YAlO3 (Imma) / PBE / electron band mass 0.80 m_e
cubic Pb2ScTaO6 / PBE / electron band mass 0.28 m_e
MgCdGe2O4 (P4mm) / LDA / electron band mass 0.50 m_e
ordered Ga0.5Al1.5O3 (R3), +1% uniaxial strain along [0001] / PBEsol / electron band mass 0.37 m_e